Calculated properties

At the r2SCAN+rVV10 level, the reaction Si-Si + HF → Si-F + H-Si of one molecule with one Si-Si bond in silicon (amorphous, hydrogenated, 10 at.% H, cell formula H₁₂Si₁₀₈) (at one 2.37 Å bond picked as typical, with the attacked Si bonded to 4 Si, and the leaving Si to 4 Si at angles of 90°, 96° and 116° to the bond) (remark: this method missed its lab check on reaction energies; a learned potential made the glass; some cells of the glass have a lower form) shows a ΔG of reaction at 25 °C, 1 bar per gas of -0.04 eV, a ΔG of reaction at 400 °C, 1 bar per gas of 0.52 eV and a ΔG of reaction at 900 °C, 1 bar per gas of 1.25 eV. At the r2SCAN+rVV10 level, the reaction Ti-O + H2O → Ti-OH + H-O of one molecule with one Ti-O bond in SrTiO₃ in non-crystalline form (at one 1.8 Å bond picked for a low transition state, with the attacked Ti bonded to 5 O, and the leaving O to 1 Ti and 3 Sr at angles of 100°, 100° and 106° to the bond) (remark: this method missed its lab check on reaction energies; a learned potential made the glass; other bonds change too; the search is unsure in glasses with a metal; the attacked bond doesn't fully break) shows a ΔG of reaction at 25 °C, 1 bar per gas of -0.25 eV, a ΔG of reaction at 400 °C, 1 bar per gas of 0.38 eV and a ΔG of reaction at 900 °C, 1 bar per gas of 1.18 eV. According to r2SCAN+rVV10, the reaction Si-H + H2O → Si-OH + H2 of one molecule with one Si-H bond in hydrogenated amorphous silicon carbonitride (SiCN:H) with 39% H (modelled as Si36N22C28H54) (at one 1.49 Å bond picked as typical, with the attacked Si bonded to 1 H and 3 C, and the leaving H to 1 Si) (remark: this method missed its lab check on reaction energies; the glass is a bond-switching model) has a ΔG of reaction with the byproduct outgassed at 25 °C, 1 bar per gas of -1.06 eV, a ΔG of reaction with the byproduct outgassed at 400 °C, 1 bar per gas of -0.96 eV and a ΔG of reaction with the byproduct outgassed at 900 °C, 1 bar per gas of -0.87 eV. According to r2SCAN+rVV10, the reaction Si-O + H2O → Si-OH + H-O of one molecule with one Si-O bond in CaMgSi₂O₆ in non-crystalline form (at one 1.68 Å bond picked as typical, with the attacked Si bonded to 4 O, and the leaving O to 2 Si and 1 Ca at angles of 89° and 124° to the bond) (remark: this method missed its lab check on reaction energies; a learned potential made the glass; other bonds change too; the search is unsure in glasses with a metal; includes a lasting rearrangement of the glass) has a ΔG of reaction at 25 °C, 1 bar per gas of 0.92 eV, a ΔG of reaction at 400 °C, 1 bar per gas of 1.55 eV and a ΔG of reaction at 900 °C, 1 bar per gas of 2.36 eV. According to r2SCAN+rVV10, the reaction Si-N + H2S → Si-SH + H-N of one molecule with one Si-N bond in Si₃N₄ in non-crystalline form (at one 1.65 Å bond picked as typical, with the attacked Si bonded to 4 N, and the leaving N to 2 Si at an angle of 129° to the bond) (remark: this method missed its lab check on reaction energies; a learned potential made the glass; other bonds change too; the attacked bond doesn't fully break) has a ΔG of reaction at 25 °C, 1 bar per gas of 3.12 eV, a ΔG of reaction at 400 °C, 1 bar per gas of 3.84 eV and a ΔG of reaction at 900 °C, 1 bar per gas of 4.76 eV. At the r2SCAN+rVV10 level, the reaction Si-C + H2O → Si-OH + H-C of one molecule with one Si-C bond in hydrogenated amorphous silicon carbide (SiC:H) with 42% H (modelled as Si40C44H60) (at one 1.9 Å bond picked for a low transition state, with the attacked Si bonded to 4 C, and the leaving C to 4 Si at angles of 86°, 121° and 122° to the bond) (remark: this method missed its lab check on reaction energies; the glass is a bond-switching model) shows a ΔG of reaction at 25 °C, 1 bar per gas of 1.27 eV, a ΔG of reaction at 400 °C, 1 bar per gas of 1.90 eV and a ΔG of reaction at 900 °C, 1 bar per gas of 2.69 eV. At the r2SCAN+rVV10 level, the reaction C=C + H2O → C(OH)-CH of one molecule with one C=C bond in a-C:H with 36 at.% H (modeled as C₉₆H₅₄) (at one 1.34 Å bond picked as typical, with the attacked C bonded to 1 H and 2 C, and the double bond's other C to 1 H and 2 C at angles of 119° and 121° to the bond) (remark: this method missed its lab check on reaction energies; the glass is a bond-switching model) shows a ΔG of reaction at 25 °C, 1 bar per gas of 0.99 eV, a ΔG of reaction at 400 °C, 1 bar per gas of 1.67 eV and a ΔG of reaction at 900 °C, 1 bar per gas of 2.56 eV. According to r2SCAN+rVV10, the reaction Si-O + H2O → Si-OH + H-O of one molecule with one Si-O bond in densified vitreous SiO₂ (at one 1.64 Å bond picked for a low product, with the attacked Si bonded to 4 O, and the leaving O to 2 Si at an angle of 123° to the bond) (remark: this method missed its lab check on reaction energies; the glass is a bond-switching model) has a ΔG of reaction at 25 °C, 1 bar per gas of -0.35 eV, a ΔG of reaction at 400 °C, 1 bar per gas of 0.25 eV and a ΔG of reaction at 900 °C, 1 bar per gas of 1.01 eV. According to r2SCAN+rVV10, the reaction Al-N + H2O → Al-OH + H-N of one molecule with one Al-N bond in Al₃O₃N in non-crystalline form (at one 1.87 Å bond picked for a low transition state, with the attacked Al bonded to 3 O and 1 N, and the leaving N to 4 Al at angles of 87°, 116° and 129° to the bond) (remark: this method missed its lab check on reaction energies; a learned potential made the glass; other bonds change too; the search is unsure in glasses with a metal; the attacked bond doesn't fully break) has a ΔG of reaction at 25 °C, 1 bar per gas of 0.77 eV, a ΔG of reaction at 400 °C, 1 bar per gas of 1.42 eV and a ΔG of reaction at 900 °C, 1 bar per gas of 2.25 eV. According to r2SCAN+rVV10, the reaction Si-H + CH3OH → Si-OCH3 + H2 of one molecule with one Si-H bond in amorphous silicon nitride with 20 at.% incorporated H (SiN:H, simulated as Si₄₄N₆₂H₂₆) (at one 1.47 Å bond picked for a low transition state, with the attacked Si bonded to 1 H and 3 N, and the leaving H to 1 Si) (remark: this method missed its lab check on reaction energies; the glass is a bond-switching model) has a ΔG of reaction with the byproduct outgassed at 25 °C, 1 bar per gas of -0.90 eV, a ΔG of reaction with the byproduct outgassed at 400 °C, 1 bar per gas of -0.69 eV and a ΔG of reaction with the byproduct outgassed at 900 °C, 1 bar per gas of -0.47 eV. According to r2SCAN+rVV10, the reaction Zn-O + H2O → Zn-OH + H-O of one molecule with one Zn-O bond in amorphous InGaZnO4 (at one 1.89 Å bond picked as typical, with the attacked Zn bonded to 4 O, and the leaving O to 2 Ga and 1 Zn at angles of 114° and 128° to the bond) (remark: this method missed its lab check on reaction energies; a learned potential made the glass; other bonds change too; the search is unsure in glasses with a metal; the attacked bond doesn't fully break) has a ΔG of reaction at 25 °C, 1 bar per gas of 0.50 eV, a ΔG of reaction at 400 °C, 1 bar per gas of 1.14 eV and a ΔG of reaction at 900 °C, 1 bar per gas of 1.97 eV. According to r2SCAN+rVV10, the reaction Al-O + H2O → Al-OH + H-O of one molecule with one Al-O bond in HfAl₂O₅ in non-crystalline form (at one 1.73 Å bond picked for a low transition state and for a low product, with the attacked Al bonded to 4 O, and the leaving O to 3 Al at angles of 116° and 125° to the bond) (remark: this method missed its lab check on reaction energies; a learned potential made the glass; other bonds change too; the search is unsure in glasses with a metal; the molecule falls apart with next to no barrier; the attacked bond doesn't fully break) has a ΔG of reaction at 25 °C, 1 bar per gas of -0.33 eV, a ΔG of reaction at 400 °C, 1 bar per gas of 0.32 eV and a ΔG of reaction at 900 °C, 1 bar per gas of 1.15 eV. According to r2SCAN+rVV10, the reaction Si-C + HF → Si-F + H-C of one molecule with one Si-C bond in amorphous SiBCN with 8 at.% H (Si₂₈B₂₄N₅₄C₈H₁₀ model) (at one 1.96 Å bond picked as typical, with the attacked Si bonded to 3 N and 1 C, and the leaving C to 1 B and 3 Si at angles of 80°, 108° and 134° to the bond) (remark: this method missed its lab check on reaction energies; the glass is a bond-switching model; other bonds change too; this glass's gap and easiest reactions may be those of defects; the molecule splits at another bond first) has a ΔG of reaction at 25 °C, 1 bar per gas of -0.04 eV, a ΔG of reaction at 400 °C, 1 bar per gas of 0.59 eV and a ΔG of reaction at 900 °C, 1 bar per gas of 1.42 eV. According to r2SCAN+rVV10, the reaction Si-N + NH3 → Si-NH2 + H-N of one molecule with one Si-N bond in Si-rich a-SiN:H with 13 at.% H (Si₅₂N₅₆H₁₆ model) (at one 1.83 Å bond picked for a low product, with the attacked Si bonded to 3 N and 1 Si, and the leaving N to 3 Si at angles of 114° and 125° to the bond) (remark: this method missed its lab check on reaction energies; the glass is a bond-switching model) has a ΔG of reaction at 25 °C, 1 bar per gas of -0.27 eV, a ΔG of reaction at 400 °C, 1 bar per gas of 0.35 eV and a ΔG of reaction at 900 °C, 1 bar per gas of 1.13 eV. At the r2SCAN+rVV10 level, the reaction Y-O + HF → Y-F + H-O of one molecule with one Y-O bond in Y₂Si₂O₇ in non-crystalline form (at one 2.41 Å bond picked for a low transition state, with the attacked Y bonded to 8 O, and the leaving O to 1 Si and 3 Y at angles of 96°, 101° and 151° to the bond) (remark: this method missed its lab check on reaction energies; a learned potential made the glass; other bonds change too; the search is unsure in glasses with a metal; the molecule falls apart with no barrier; the attacked bond doesn't fully break) shows a ΔG of reaction at 25 °C, 1 bar per gas of -1.17 eV, a ΔG of reaction at 400 °C, 1 bar per gas of -0.58 eV and a ΔG of reaction at 900 °C, 1 bar per gas of 0.18 eV. According to r2SCAN+rVV10, the reaction Si-O + HF → Si-F + H-O of one molecule with one Si-O bond in H-free amorphous silicon oxycarbide with 9 at.% C (Si₄₂C₁₀O₆₄ model) (at one 1.6 Å bond picked as typical, with the attacked Si bonded to 3 O and 1 C, and the leaving O to 2 Si at an angle of 131° to the bond) (remark: this method missed its lab check on reaction energies; the glass is a bond-switching model; the attacked bond doesn't fully break) has a ΔG of reaction at 25 °C, 1 bar per gas of 1.07 eV, a ΔG of reaction at 400 °C, 1 bar per gas of 1.67 eV and a ΔG of reaction at 900 °C, 1 bar per gas of 2.45 eV. At the r2SCAN+rVV10 level, the reaction La-O + HF → La-F + H-O of one molecule with one La-O bond in amorphous LaAlO3 (at one 2.5 Å bond picked as typical, with the attacked La bonded to 6 O, and the leaving O to 1 Al and 3 La at angles of 94°, 98° and 141° to the bond) (remark: this method missed its lab check on reaction energies; a learned potential made the glass; other bonds change too; the search is unsure in glasses with a metal; the molecule falls apart with no barrier) shows a ΔG of reaction at 25 °C, 1 bar per gas of -0.72 eV, a ΔG of reaction at 400 °C, 1 bar per gas of -0.14 eV and a ΔG of reaction at 900 °C, 1 bar per gas of 0.59 eV. According to r2SCAN+rVV10, the reaction Si-N + HF → Si-F + H-N of one molecule with one Si-N bond in amorphous SiOCN with 11 at.% H (Si₄₀O₄₀N₁₈C₁₀H₁₄ model) (at one 1.73 Å bond picked for a low transition state, with the attacked Si bonded to 2 O, 1 N and 1 C, and the leaving N to 3 Si at angles of 107° and 135° to the bond) (remark: this method missed its lab check on reaction energies; the glass is a bond-switching model; the attacked bond doesn't fully break) has a ΔG of reaction at 25 °C, 1 bar per gas of 0.36 eV, a ΔG of reaction at 400 °C, 1 bar per gas of 0.95 eV and a ΔG of reaction at 900 °C, 1 bar per gas of 1.72 eV. According to r2SCAN+rVV10, the reaction Zr-O + H2 → Zr-H + H-O of one molecule with one Zr-O bond in ZrO₂ in non-crystalline form (at one 2.13 Å bond picked as typical, with the attacked Zr bonded to 6 O, and the leaving O to 3 Zr at angles of 110° and 143° to the bond) (remark: this method missed its lab check on reaction energies; a learned potential made the glass; other bonds change too; the search is unsure in glasses with a metal; the attacked bond doesn't fully break) has a ΔG of reaction at 25 °C, 1 bar per gas of 2.13 eV, a ΔG of reaction at 400 °C, 1 bar per gas of 2.63 eV and a ΔG of reaction at 900 °C, 1 bar per gas of 3.32 eV. According to r2SCAN+rVV10, the reaction Si-F + HBr → Si-Br + HF of one molecule with one Si-F bond in fluorinated silicate glass (SiOF) containing 7 at.% F (Si₃₆F₈O₆₈ cell) (at one 1.58 Å bond picked for a low transition state, with the attacked Si bonded to 1 F and 3 O, and the leaving F to 1 Si) (remark: this method missed its lab check on reaction energies; the glass is a bond-switching model) has a ΔG of reaction with the byproduct outgassed at 25 °C, 1 bar per gas of 0.59 eV, a ΔG of reaction with the byproduct outgassed at 400 °C, 1 bar per gas of 0.59 eV and a ΔG of reaction with the byproduct outgassed at 900 °C, 1 bar per gas of 0.59 eV. According to r2SCAN+rVV10, the reaction Si-O + HF → Si-F + H-O of one molecule with one Si-O bond in amorphous SiOₓ with x = 1.5 (modelled as Si44O66) (at one 1.63 Å bond picked as typical, with the attacked Si bonded to 3 O and 1 Si, and the leaving O to 2 Si at an angle of 146° to the bond) (remark: this method missed its lab check on reaction energies; the glass is a bond-switching model) has a ΔG of reaction at 25 °C, 1 bar per gas of 0.61 eV, a ΔG of reaction at 400 °C, 1 bar per gas of 1.17 eV and a ΔG of reaction at 900 °C, 1 bar per gas of 1.88 eV. At the r2SCAN+rVV10 level, the reaction Ge-O + H2O → Ge-OH + H-O of one molecule with one Ge-O bond in GeO₂ in non-crystalline form (at one 1.76 Å bond picked as typical, with the attacked Ge bonded to 4 O, and the leaving O to 2 Ge at an angle of 126° to the bond) (remark: this method missed its lab check on reaction energies; a learned potential made the glass; other bonds change too) shows a ΔG of reaction at 25 °C, 1 bar per gas of 0.50 eV, a ΔG of reaction at 400 °C, 1 bar per gas of 1.11 eV and a ΔG of reaction at 900 °C, 1 bar per gas of 1.87 eV. At the r2SCAN+rVV10 level, the reaction Si-CH3 + HCl → Si-Cl + CH4 of one molecule with one Si-CH3 bond in carbon-doped oxide (SiCOH) with one CH3 per Si (amorphous Si₂₂C₂₂O₃₃H₆₆ model) (at one 1.84 Å bond picked for a low transition state, with the attacked Si bonded to 3 O and 1 C, and the leaving C to 3 H and 1 Si at angles of 111°, 111° and 112° to the bond) (remark: this method missed its lab check on reaction energies; the glass is a bond-switching model) shows a ΔG of reaction with the byproduct outgassed at 25 °C, 1 bar per gas of -0.95 eV, a ΔG of reaction with the byproduct outgassed at 400 °C, 1 bar per gas of -0.92 eV and a ΔG of reaction with the byproduct outgassed at 900 °C, 1 bar per gas of -0.84 eV. According to r2SCAN+rVV10, the reaction Si-O + H2O → Si-OH + H-O of one molecule with one Si-O bond in Al₂SiO₅ in non-crystalline form (at one 1.66 Å bond picked as typical, with the attacked Si bonded to 4 O, and the leaving O to 1 Si and 2 Al at angles of 106° and 116° to the bond) (remark: this method missed its lab check on reaction energies; a learned potential made the glass; other bonds change too; the search is unsure in glasses with a metal; the attacked bond doesn't fully break) has a ΔG of reaction at 25 °C, 1 bar per gas of 1.45 eV, a ΔG of reaction at 400 °C, 1 bar per gas of 2.09 eV and a ΔG of reaction at 900 °C, 1 bar per gas of 2.91 eV. According to r2SCAN+rVV10, the reaction Al-N + HF → Al-F + H-N of one molecule with one Al-N bond in AlN in non-crystalline form (at one 1.86 Å bond picked for a low product, with the attacked Al bonded to 4 N, and the leaving N to 4 Al at angles of 94°, 101° and 139° to the bond) (remark: this method missed its lab check on reaction energies; a learned potential made the glass; other bonds change too; the search is unsure in glasses with a metal; the molecule falls apart with no barrier; the attacked bond doesn't fully break) has a ΔG of reaction at 25 °C, 1 bar per gas of -2.17 eV, a ΔG of reaction at 400 °C, 1 bar per gas of -1.55 eV and a ΔG of reaction at 900 °C, 1 bar per gas of -0.76 eV. According to r2SCAN+rVV10, the reaction Si-O + NH3 → Si-NH2 + H-O of one molecule with one Si-O bond in Si₄O₅N₂ in non-crystalline form (at one 1.65 Å bond picked for a low transition state, with the attacked Si bonded to 2 O and 2 N, and the leaving O to 2 Si at an angle of 91° to the bond) (remark: this method missed its lab check on reaction energies; a learned potential made the glass) has a ΔG of reaction at 25 °C, 1 bar per gas of 0.12 eV, a ΔG of reaction at 400 °C, 1 bar per gas of 0.75 eV and a ΔG of reaction at 900 °C, 1 bar per gas of 1.53 eV. According to r2SCAN+rVV10, the reaction Hf-O + HCl → Hf-Cl + H-O of one molecule with one Hf-O bond in HfSiO₄ in non-crystalline form (at one 2.16 Å bond picked as typical, with the attacked Hf bonded to 7 O, and the leaving O to 1 Si and 2 Hf at angles of 91° and 137° to the bond) (remark: this method missed its lab check on reaction energies; a learned potential made the glass; the search is unsure in glasses with a metal; the attacked bond doesn't fully break) has a ΔG of reaction at 25 °C, 1 bar per gas of 0.91 eV, a ΔG of reaction at 400 °C, 1 bar per gas of 1.50 eV and a ΔG of reaction at 900 °C, 1 bar per gas of 2.26 eV. According to r2SCAN+rVV10, the reaction Si-O + H2O → Si-OH + H-O of one molecule with one Si-O bond in MgSiO₃ in non-crystalline form (at one 1.55 Å bond picked for a low transition state, with the attacked Si bonded to 4 O, and the leaving O to 1 Si and 1 Mg at an angle of 151° to the bond) (remark: this method missed its lab check on reaction energies; a learned potential made the glass; other bonds change too; the search is unsure in glasses with a metal; the attacked bond doesn't fully break) has a ΔG of reaction at 25 °C, 1 bar per gas of 0.20 eV, a ΔG of reaction at 400 °C, 1 bar per gas of 0.86 eV and a ΔG of reaction at 900 °C, 1 bar per gas of 1.70 eV. At the r2SCAN+rVV10 level, the reaction Si-Si + HF → Si-F + H-Si of one molecule with one Si-Si bond in a-SiOₓ (x = 1.75, Si₄₀O₇₀ model) (at one 2.32 Å bond picked as typical, with the attacked Si bonded to 3 O and 1 Si, and the leaving Si to 3 O and 1 Si at angles of 104°, 114° and 115° to the bond) (remark: this method missed its lab check on reaction energies; the glass is a bond-switching model) shows a ΔG of reaction at 25 °C, 1 bar per gas of -0.45 eV, a ΔG of reaction at 400 °C, 1 bar per gas of 0.15 eV and a ΔG of reaction at 900 °C, 1 bar per gas of 0.93 eV. According to r2SCAN+rVV10, the reaction Si-CH3 + H2O → Si-OH + CH4 of one molecule with one Si-CH3 bond in porous organosilicate glass (SiCOH) with two methyl groups to three Si (modelled as Si27C18O45H54) (at one 1.84 Å bond picked for a low product, with the attacked Si bonded to 3 O and 1 C, and the leaving C to 3 H and 1 Si at angles of 110°, 111° and 111° to the bond) (remark: this method missed its lab check on reaction energies; the glass is a bond-switching model) has a ΔG of reaction with the byproduct outgassed at 25 °C, 1 bar per gas of -1.22 eV, a ΔG of reaction with the byproduct outgassed at 400 °C, 1 bar per gas of -1.14 eV and a ΔG of reaction with the byproduct outgassed at 900 °C, 1 bar per gas of -1.01 eV. According to r2SCAN+rVV10, the reaction Hf-O + HBr → Hf-Br + H-O of one molecule with one Hf-O bond in HfO₂ in non-crystalline form (at one 2.08 Å bond picked for a low product, with the attacked Hf bonded to 6 O, and the leaving O to 3 Hf at angles of 111° and 139° to the bond) (remark: this method missed its lab check on reaction energies; a learned potential made the glass; other bonds change too; the search is unsure in glasses with a metal; the molecule falls apart with no barrier) has a ΔG of reaction at 25 °C, 1 bar per gas of 0.40 eV, a ΔG of reaction at 400 °C, 1 bar per gas of 1.02 eV and a ΔG of reaction at 900 °C, 1 bar per gas of 1.83 eV. At the r2SCAN+rVV10 level, the reaction Al-O + H2S → Al-SH + H-O of one molecule with one Al-O bond in Al₂O₃ in non-crystalline form (at one 1.82 Å bond picked as typical, with the attacked Al bonded to 5 O, and the leaving O to 3 Al at angles of 118° and 132° to the bond) (remark: this method missed its lab check on reaction energies; a learned potential made the glass; other bonds change too; the search is unsure in glasses with a metal; the attacked bond doesn't fully break; includes a lasting rearrangement of the glass) shows a ΔG of reaction at 25 °C, 1 bar per gas of 3.68 eV, a ΔG of reaction at 400 °C, 1 bar per gas of 4.39 eV and a ΔG of reaction at 900 °C, 1 bar per gas of 5.30 eV.